At the PBE+D3(BJ) level, a sheet of InGaSe2 (space group P63mc) (4 layers) shows a cleavage energy E_cl of 0.31 J m⁻².
At the MACE-MPA-0+D3(BJ) (machine-learned potential) level, a nanosheet of Bi1 Sb1 Te3 (space group R3m) (1L) shows a cleavage energy E_cl of 0.51 J m⁻².
According to PBE+D3(BJ), a nanosheet of Ga1 In1 S1 Se1 (space group P3m1) (4-layer stack) has a cleavage energy E_cl of 0.30 J m⁻².
At the r²SCAN+rVV10 level, a sheet of HfSn4S10 (space group C2/m) (2 layers) (remark: doubtful: it includes the strain energy of another functional's geometry) shows a cleavage energy E_cl of 0.50 J m⁻².